First-principles data

At the PBEsol, for the best-conducting or the mean polarisation level, Li6Au7Al16 (Fm-3m) (wavelength: 633, thickness: 10) (remark: above a zero of ε1 at 0.67 eV that is too damped to count) shows an energy of the lowest plasmon for the best-conducting or the mean polarisation of 15.54 eV. At the r²SCAN level, TaHgPbSb (P4/nmm) shows a volume of 27.4 Å³ per atom.